First-principles data

Compound, Symmetry, System, Method, Result
Sn9Sb6OSe2, P1, (-122) surface, r²SCAN, surface energy 0.31 J/m²
orthorhombic S1 Si1 Te1, "I212121, orthorhombic", -, "the study of doping limits (r2SCAN+rVV10, against HSE06's band edges)", p-type doping limit above the valence-band top -0.77 eV
rhombohedral C2 Ir2 Zr3, "R-3m, rhombohedral", -, r²SCAN, magnetic moment 0.00 μB per atom
monoclinic Hf1 Te6, "C2/m, monoclinic", -, r2SCAN+D4, volume 33.3 Å³ per atom